When ZrTi2CuCd2 (space group I4/mmm) is calculated with PBEsol, the lowest ω_opt(Γ) (< 0 if imaginary) is 68.61 cm-1.
When Ag8In3Sn (space group Imm2) is calculated with PBEsol, the longitudinal sound speed in the polycrystalline material is 3.643 km/s, the shear sound speed (polycrystalline) is 1.714 km/s and the Debye temperature from elastic constants is 217.1 K.
We ran r²SCAN on In4GaAsP4 (space group R3m) and found that its density is 4.800 g/cm^3, its mean nearest-neighbour distance is 2.507 Å, its length of lattice vector a is 4.141 Å, its cell parameter along the c axis is 50.87 Å and its mean P-site bond distance (CN = 4) is 2.525 Å.
When Ta2AgPdAl2 (space group C2/m) is calculated with r2SCAN+rVV10, the ΔH_f is -0.23 eV per atom.
When BaBO3 (space group P1) is calculated with HSE06, the calculated electronic band gap is 5.43 eV.
We ran AM05 on MgMnSn (space group P4/nmm) and found that its ΔH_f is 0.01 eV per atom.
We ran LDA on Cd5ZnS4Se2 (space group Pmm2) and found that its cell volume per atom is 24.1 Å^3/atom.
When SrCa2PbTe2Se2 (space group P2/m) is calculated with r2SCAN50+SOC, the calculated electronic band gap is 4.37 eV.
We ran r²SCAN on Pd3Mg (space group I4/mmm) and found that its lowest ω_opt(Γ) (< 0 if imaginary) is 126.3 cm-1.
We ran EAM (force field) on TaNiCu4 (space group F-43m) and found that its polycrystalline shear modulus in the Voigt-Reuss-Hill approximation is 56.84 GPa, its isotropic Young's modulus in the Voigt–Reuss–Hill (VRH) scheme is 149.6 GPa, its elastic constant C11 is 198.6 GPa, its elastic constant C12 is 104.2 GPa, its elastic constant C44 is 64.38 GPa and its VRH Poisson's ratio is 0.316.
When ZnBr3 (space group C2) is calculated with PBEsol, the hole effective mass (harmonic mean over directions) is 1.892 mₑ, the polycrystalline shear modulus in the Voigt-Reuss-Hill approximation is 3.98 GPa, the isotropic Young's modulus in the Voigt–Reuss–Hill (VRH) scheme is 9.49 GPa, the VRH Poisson's ratio is 0.192 and the longitudinal sound speed in the polycrystalline material is 1.642 km/s.
We ran SOGGA on Sn2GeSi (space group P-4m2) and found that its polycrystalline shear modulus in the Voigt-Reuss-Hill approximation is 33.88 GPa, its isotropic Young's modulus in the Voigt–Reuss–Hill (VRH) scheme is 85.09 GPa, its elastic constant C11 is 108.5 GPa, its elastic constant C12 is 24.17 GPa, its elastic constant C13 is 42.13 GPa and its elastic constant C33 is 88.65 GPa.